First-principles data

Compound	Symmetry	Method	Result
Tl₂Al₂Sb₂O₇	P3̄m1	r2SCAN	Al–O nearest-neighbor distance 1.71 Å; Sb–O nearest-neighbor distance 1.95 Å; Tl–O nearest-neighbor distance 3.04 Å
intermetallic BaAu₄Ga	C2/m	r2SCAN	Au–Ga nearest-neighbor distance 2.51 Å; Ba–Au nearest-neighbor distance 3.29 Å
calcium lanthanum nickel antimonide (CaLaNi₂Sb₂)	P6₃/mmc	r2SCAN	Ni–Sb nearest-neighbor distance 2.50 Å; Ca–Sb nearest-neighbor distance 3.25 Å; La–Ni nearest-neighbor distance 3.27 Å
BaV(AsO₄)₂	C2/m	r2SCAN+U	As–O nearest-neighbor distance 1.66 Å; V–O nearest-neighbor distance 1.86 Å; Ba–O nearest-neighbor distance 2.75 Å
nickel palladium telluride (NiPd₃Te₂)	Ibam	r2SCAN	Ni–Te nearest-neighbor distance 2.62 Å; Ni–Pd nearest-neighbor distance 2.65 Å; Pd–Te nearest-neighbor distance 2.74 Å
NaTl2V3F12	R-3m	r2SCAN+U	V–F nearest-neighbor distance 1.89 Å; Na–F nearest-neighbor distance 2.40 Å; Tl–F nearest-neighbor distance 2.68 Å
SrLaO₂Br	Cmcm	r2SCAN	La–O nearest-neighbor distance 2.30 Å; Sr–O nearest-neighbor distance 2.42 Å; Sr–Br nearest-neighbor distance 3.63 Å
NiP4O11	P21/c	r2SCAN+U	P–O nearest-neighbor distance 1.46 Å; Ni–O nearest-neighbor distance 2.02 Å
intermetallic NiPt₃Cu₁₂	P4/mmm	r2SCAN	nearest-neighbour spacing d(Cu–Cu) 2.49 Å; Ni–Cu nearest-neighbor distance 2.49 Å; Pt–Cu nearest-neighbor distance 2.59 Å
Zr4Cr4MnFe3	Amm2	r2SCAN	nearest-neighbour spacing d(Cr–Cr) 2.46 Å; nearest-neighbour spacing d(Fe–Fe) 2.47 Å; Mn–Fe nearest-neighbor distance 2.51 Å; Cr–Fe nearest-neighbor distance 2.52 Å; Zr–Fe nearest-neighbor distance 2.95 Å; Zr–Mn nearest-neighbor distance 2.96 Å
TlRuTeO6	P312	r2SCAN	Te–O nearest-neighbor distance 1.95 Å; Ru–O nearest-neighbor distance 1.96 Å; Tl–O nearest-neighbor distance 2.82 Å
radium strontium chloride (RaSr₃Cl₈)	I4/mmm	r2SCAN+rVV10	Sr–Cl nearest-neighbor distance 3.03 Å; Ra–Cl nearest-neighbor distance 3.17 Å
C₄H₈CoO₇	P1̄	r2SCAN+U+rVV10	H–O nearest-neighbor distance 0.97 Å; H–C nearest-neighbor distance 1.08 Å; C–O nearest-neighbor distance 1.26 Å; Co–O nearest-neighbor distance 2.04 Å
Li2ZnSnSe4	Pc	r2SCAN	Zn–Se nearest-neighbor distance 2.45 Å; Li–Se nearest-neighbor distance 2.54 Å; Sn–Se nearest-neighbor distance 2.54 Å
La₆BiAs₃Te₂	C2/m	r2SCAN+rVV10	La–As nearest-neighbor distance 3.06 Å; La–Bi nearest-neighbor distance 3.26 Å; La–Te nearest-neighbor distance 3.27 Å
nickel iron telluride (Ni₂FeTe₂)	P2₁/m	r2SCAN	Ni–Te nearest-neighbor distance 2.51 Å; nearest-neighbour spacing d(Fe–Fe) 2.57 Å; Ni–Fe nearest-neighbor distance 2.58 Å
LaMgPt	P-62m	r2SCAN	Mg–Pt nearest-neighbor distance 2.75 Å; La–Pt nearest-neighbor distance 3.11 Å
intermetallic Sc₂Cu₂Zn₃	C2/m	r2SCAN	Cu–Zn nearest-neighbor distance 2.48 Å; Sc–Cu nearest-neighbor distance 2.66 Å
intermetallic Mg₈Au₆Al	R3̄	r2SCAN	Au–Al nearest-neighbor distance 2.67 Å; Mg–Au nearest-neighbor distance 2.76 Å
intermetallic SrPd₂Ag₄	I4/mmm	r2SCAN	nearest-neighbour spacing d(Pd–Pd) 2.73 Å; nearest-neighbour spacing d(Ag–Ag) 2.76 Å; Sr–Ag nearest-neighbor distance 3.01 Å
C₁₀H₁₂CuN₈S₂	P2₁/c	r2SCAN+rVV10	C–H nearest-neighbor distance 1.08 Å; C–N nearest-neighbor distance 1.18 Å; C–S nearest-neighbor distance 1.62 Å; Cu–N nearest-neighbor distance 1.96 Å
Rh3GeB	P4/mbm	r2SCAN	Rh–B nearest-neighbor distance 2.07 Å; Rh–Ge nearest-neighbor distance 2.49 Å
Rb3K3MgCl8	R-3m	r2SCAN+rVV10	Mg–Cl nearest-neighbor distance 2.56 Å; K–Cl nearest-neighbor distance 3.08 Å; Rb–Cl nearest-neighbor distance 3.21 Å
Mo2TcSe4	P-1	r2SCAN	Mo–Se nearest-neighbor distance 2.49 Å; Tc–Se nearest-neighbor distance 2.54 Å
intermetallic Ba₂InBi₃	Pnma	r2SCAN+rVV10	In–Bi nearest-neighbor distance 3.03 Å; nearest-neighbour spacing d(Bi–Bi) 3.06 Å; Ba–Bi nearest-neighbor distance 3.53 Å
YCu2Al9	I41/amd	r2SCAN	Cu–Al nearest-neighbor distance 2.56 Å; Y–Al nearest-neighbor distance 3.29 Å
Sc₄GeSeS₂	P2/m	r2SCAN	Sc–S nearest-neighbor distance 2.60 Å; Sc–Ge nearest-neighbor distance 2.65 Å; Sc–Se nearest-neighbor distance 2.72 Å
intermetallic MgTaSn	P4/nmm	r2SCAN	Mg–Sn nearest-neighbor distance 2.91 Å; nearest-neighbour spacing d(Ta–Ta) 2.93 Å
intermetallic YSc₂MgPd₄	R3̄m	r2SCAN	Sc–Pd nearest-neighbor distance 2.75 Å; Mg–Pd nearest-neighbor distance 2.77 Å; Y–Pd nearest-neighbor distance 2.89 Å
intermetallic Na₂Pt₃Ga	R3̄m	r2SCAN	Pt–Ga nearest-neighbor distance 2.56 Å; nearest-neighbour spacing d(Na–Na) 2.93 Å
Ca2Pd3GaSi4	P-4m2	r2SCAN	Pd–Si nearest-neighbor distance 2.41 Å; Ga–Si nearest-neighbor distance 2.53 Å; Ca–Si nearest-neighbor distance 3.13 Å
intermetallic ScHf₂Co	Cmcm	r2SCAN	Hf–Co nearest-neighbor distance 2.52 Å; Sc–Co nearest-neighbor distance 2.66 Å